crystal; symmetry; case; method; remark; maximum atomic magnetic moment [μB]; minimum local magnetic moment (negative if antiparallel to the largest) [μB]; net magnetic moment per 27-atom cell (sum of atomic moments) [μB]
hexagonal vanadium disilicide; P6222, No. 180; suspended 0.82 nm diameter [0001]-oriented nanowire, 27 atoms per repeat, as V9Si18; r2SCAN; magnetic here, unlike the bulk, perhaps spuriously; 1.80; -1.48; 2.94